Simulation summary

NiPt₆In in P4/mmm was studied in PET-OMat-S (machine-learned potential) (remark: without LO-TO splitting), where its ω_max(Γ) equals 188 cm⁻¹.
CuAl2-type AgIn₂ (+1% uniaxial strain along [110]) was studied in vdW-DF3-opt1, where its calculated band-gap energy equals 0.00 eV. In the lab, unstrained AgIn2 (C16, I4/mcm) shows a band gap of 0 eV (a metal, no gap).
Hg2PbBi5 in Cm (+0.8% biaxial strain in the (010) plane) was studied in DFT (r2SCAN), where its density of states N(E) averaged over approximately E_F ± 0.2 eV equals 0.460 states/eV per atom.
BaV3O8 in C2/m was studied in DFT (r2SCAN), where its formation energy per atom equals -2.82 eV/atom.
Pb₅ZnS₃Te₃ in P3m1 was studied in evGW0@r2SCAN, where its calculated band-gap energy equals 0.99 eV.
CoNi₇Si₂Ge₂ in Pm was studied in DFT (r2SCAN), where its shortest Ge–X distance (X in the first shell) equals 2.328 Å and its longest Ge bond length in the first coordination shell equals 2.773 Å.
Within PET-OMat-S (machine-learned potential), vanadium aluminium carbide (V₂AlC) in R3̄m is found to have a θ_D from elastic constants of 574.7 K. Experimentally, V2AlC (211 MAX phase, P63/mmc) has a Debye temperature of 681 K (calorimetric).
ScAl₆GaN₈ in P3m1 was studied in SevenNet-0+D3(BJ) (machine-learned potential), where its elastic stiffness constant C44 equals 75.95 GPa, its isotropic Poisson ratio (VRH) equals 0.306, its polycrystalline longitudinal elastic wave velocity v_l equals 9.262 km/s, its transverse sound velocity v_t of the polycrystalline aggregate equals 4.895 km/s and its θ_D from elastic constants equals 732.8 K.
Within GFN1-xTB (tight binding), Ga₅P₂As₂Sb in C2 is found to have a G_VRH of 30.49 GPa, a Young's modulus (Voigt–Reuss–Hill average) of 78.50 GPa, an isotropic Poisson ratio (VRH) of 0.287, an empirically estimated Vickers hardness of 4.603 GPa, a polycrystalline longitudinal elastic wave velocity v_l of 4.673 km/s and a transverse sound velocity v_t of the polycrystalline aggregate of 2.552 km/s.
Au₂InBi in P4/mmm (-2.25% uniaxial strain along [100]) was studied in hybrid DFT (HSE06), where its calculated band-gap energy equals 0.00 eV.
SNF₃ in Pnma was studied in rev-vdW-DF2, where its formation energy per atom equals -0.83 eV/atom.
Ga₆PSb₅ in Pmmm was studied in SCAN+rVV10 (remark: doubtful: it includes the strain energy of another functional's geometry), where its formation energy per atom equals 0.23 eV/atom.
Within MACE-MPA-0 (machine-learned potential), L1₁-ordered PtCu (-0.5% uniaxial strain along [11-20]) is found to have a strain energy per atom of 0.248 meV/atom and a uniaxial normal stress (compression negative) of -1.152 GPa.
Within AM05, MnNi₂ in Immm (remark: not the ground state) is found to have a volume of 10.3 Å³/atom.
Within hybrid DFT (HSE06), BaB2O4 in R3c (+1% uniaxial strain along [0001]) is found to have a calculated smallest direct gap of 6.635 eV.
rocksalt neptunium monotelluride was studied in DFT (LDA), where its elastic stiffness constant C12 equals 1.58 GPa, its elastic stiffness constant C44 equals 9.19 GPa, its max. atomic spin moment m_s equals 3.812 μB and its isotropic Poisson ratio (VRH) equals 0.312.
Within DFT (r2SCAN), MgSc₂SnN₄ in Pmm2 is found to have an effective mass of electrons of 0.21 m0.
palladium monosilicide (PdSi) in Pm3̄m was studied in PET-OMat-S (machine-learned potential), where its formation energy per atom equals -0.28 eV/atom. When PdSi (Pnma) is measured, the formation enthalpy is -57.7 kJ/mol (298 K).
Within SevenNet-0 (machine-learned potential), LaLiIn₅ in P4/mmm is found to have an elastic stiffness constant C44 of 18.72 GPa, an isotropic Poisson ratio (VRH) of 0.319, a polycrystalline longitudinal elastic wave velocity v_l of 3.130 km/s, a transverse sound velocity v_t of the polycrystalline aggregate of 1.613 km/s and a θ_D from elastic constants of 182.4 K.
Within DFT-PBEsol, Mn₅CuGa₄ in P4/mmm is found to have a net magnetic moment μ of 1.09 μB per atom.
TiCo4Ir3 in I4/mmm (at 9 GPa) was studied in DFT-PBEsol, where its net magnetic moment μ equals 0.71 μB per atom.
BaSrHgSi in F-43m was studied in BEEF-vdW, where its polycrystalline longitudinal elastic wave velocity v_l equals 3.158 km/s, its transverse sound velocity v_t of the polycrystalline aggregate equals 1.875 km/s and its θ_D from elastic constants equals 193.3 K.
Within PET-OMat-S (machine-learned potential), PuGa in P4/mmm (remark: not the ground state) is found to have a formation energy per atom of -0.41 eV/atom.
sodium yttrium oxide (NaYO₂) in R3̄m was studied in hybrid DFT (HSE06), where its calculated smallest direct gap equals 6.082 eV.